DFT results

## CoNiV2Sb4 [P-3m1, no. 164]
DFT-PBEsol results
average volume per atom: 17.8 Å³ per atom

## Ti3VO8 [Immm], -0.75% biaxial strain in the (100) plane
hybrid DFT (HSE06) results
total magnetic moment per atom: 0.08 Bohr magnetons per atom

## Ca2IrGaO6 [C2/m, no. 12]
BLYP results
total magnetic moment per atom: 0.18 Bohr magnetons per atom

## Cs2PdHg2Cl8 [C2/m, no. 12]
DFT (r2SCAN) results
remark: doubtful
mh* (harmonic average over directions): 3.298 m_e

## Rb2CuNiF6 [Fm-3m]
TASK results
electronic DOS in a window of about ±0.2 eV centered on the Fermi energy: 0.769 states/eV per atom
spin polarization P close to the Fermi level: -54.86 %
maximum site-projected spin moment: 1.651 μ_B

## Ta8In [I4/mmm, no. 139]
MS-B86bl results
average volume per atom: 18.2 Å³ per atom

## zinc-blende SiGe [F-43m], +2% uniaxial strain along [001], other dimensions held
hybrid DFT (HSE06) results
nearest-neighbor distance averaged over all atoms: 2.418 Å
shortest Ge–neighbor distance in the first coordination shell: 2.418 Å
maximum distance from Ge to its first-shell neighbors: 2.418 Å

## C4H10Se [P1, no. 1]
DFT (LDA) results
mh* (harmonic average over directions): 3.718 m_e

## V10CuAu [C2/m, no. 12]
hybrid DFT (HSE06) results
average volume per atom: 13.3 Å³ per atom

## TiZr3SSe7 [P3m1, no. 156], +3.6% biaxial strain in the (0001) plane, other dimensions held
HSEsol results
calculated minimum direct band gap: 0.918 eV

## Ge2Te3 [P-31m], +1.5% uniaxial strain along [0001]
r²SCAN+rVV10 results
lattice parameter a: 6.931 Å
c-axis lattice parameter: 7.181 Å
ρ: 5.871 g/cm3
nearest-neighbor distance averaged over all atoms: 2.617 Å
shortest Ge–neighbor distance in the first coordination shell: 2.418 Å
maximum distance from Ge to its first-shell neighbors: 2.932 Å

## VSn4 [I-42m], +1% uniaxial strain along [100]
DFT-PBEsol results
total magnetic moment per atom: 0.00 Bohr magnetons per atom